RPBE on r2SCAN geometries gives interstitial Au in amorphous W₅₀Si₂₀N₃₀ (initial guess: largest voids, structure relaxed, mean across sites) (remark: the same calculation in r2SCAN missed its lab check; a learned potential made the glass; an estimate, as the glass settled further at some sites; single hops understate the barrier to diffusion) an E_sol at the saddle point of the easiest hop, referenced to bulk Au of 3.02 eV. r2SCAN gives an extra Re atom in amorphous TaN (relaxed from the largest voids, mean over sites) (remark: this method missed its lab check; a learned potential made the glass; the glass settled further at some sites; an estimate, as the glass settled further at some sites; single hops understate the barrier to diffusion) an E_sol at the saddle point of the easiest hop, referenced to bulk Re of 3.52 eV.